Simulation summary

Ru substituting for Ir at the Σ3 (112)[1-10] symmetric tilt grain boundary in CsCl-type IrAl (one solute atom per 0.88 nm²) was studied in r2SCAN (remark: not checked against measurements), where its segregation energy from a substitutional site in bulk IrAl (negative if bound) (most stable site) equals 0.17 eV.
S substituting for Al at the metastable form of the coincidence interface of IrAl(110) with O-terminated α-quartz SiO2(0001) (substituting for Al 0.4 Å from the interface plane, one solute atom per 1.27 nm², matched at 10:6 surface cells, rotated by 0°, SiO2 strained by 1.4% and -0.6%) was studied in r2SCAN (remark: not checked against measurements; an idealized interface, with no sites tried inside the SiO2; the partner has distorted; the clean interface may be only metastable; the host has moments that may be an artifact; the solute relaxes over 1 Å off that site), where its segregation energy from a substitutional site in bulk IrAl (negative if bound) equals -3.05 eV.